First-principles data

PBEsol run on ZrFe3Co2 (Imm2) (remark: doubtful: the cell and its end members may not have kept one structure) finished: energy of mixing from ZrCo5 and ZrFe5 in the F-43m structure = -19.81 meV/atom